When rhombohedral PdTiF6 (R-3) (at 600 K) is calculated with r2SCAN meta-GGA, the lattice thermal conductivity is 2.3 W/(m K), the isotopically pure lattice thermal conductivity is 2.3 W/(m K), the lattice thermal conductivity in 100 nm grains is 2.0 W/(m K), the lattice thermal diffusivity is 0.80 mm²/s, the isochoric heat capacity is 2.91 MJ/(m³ K) and the heat capacity weighted anharmonic linewidth percent of frequency is 7.9.